Simulation summary

r2SCAN meta-GGA predicts that a freestanding sheet of MoSTe (remark: doubtful) has an electron affinity of 3.3 eV.
PBE+D3(BJ) gives a sheet of GaTe an electron affinity of 3.8 eV.
MS2 predicts that a freestanding sheet of BiSbSe3 (two layers, parallel, Se over a deeper Se) (remark: doubtful) has an electron affinity of 5.0 eV.
PBE+D3(BJ) gives a freestanding sheet of tungsten disulfide an electron affinity of 3.8 eV.
GGA-PBE gives a sheet of WTe2 an electron affinity of 3.6 eV.
GGA-PBE predicts that a freestanding sheet of WSSe (two layers, turned 180°, S over a hollow) (remark: doubtful) has an electron affinity of 3.2 eV.
MS2 predicts that a freestanding sheet of molybdenum ditelluride (two layers, turned 180°, Te over Te) has an electron affinity of 3.9 eV.
optB88-vdW gives a freestanding sheet of InGaO2 (indium gallium oxide) (two layers, turned 180°, O over a hollow) (remark: doubtful: the smearing may have much effect on the result) an electron affinity of 7.4 eV.
r2SCAN+D3(BJ) predicts that a freestanding sheet of Sb2SSeTe (two layers, parallel, Te over Sb) (remark: doubtful) has an electron affinity of 5.5 eV.
DFT-LDA predicts that a freestanding sheet of platinum disulfide (two layers, turned 180°, S over a deeper S) (remark: doubtful) has an electron affinity of 5.0 eV.
PBE+D3(BJ) predicts that a sheet of GaSe (two layers, turned 180°, Se over Ga) has an electron affinity of 4.0 eV.
PBE+D3(BJ) gives a freestanding sheet of Ga2SeS (two layers, turned 180°, S over a hollow) (remark: doubtful) an electron affinity of 3.7 eV.
PBE+D3(BJ) predicts that a freestanding sheet of SnSSe (two layers, parallel, Se over Se) (remark: doubtful) has an electron affinity of 5.5 eV.
HSE06@PBE predicts that a freestanding sheet of InGaTe2 (indium gallium telluride) (two layers, parallel, Te over a hollow) (remark: doubtful) has an electron affinity of 3.7 eV.
PBE+D3(BJ) gives a freestanding sheet of InGaS2 (indium gallium sulfide) (two layers, parallel, S over S) (remark: doubtful) an electron affinity of 4.2 eV.
r2SCAN meta-GGA gives a freestanding sheet of indium monotelluride (two layers, turned 180°, Te over Te) an electron affinity of 3.8 eV.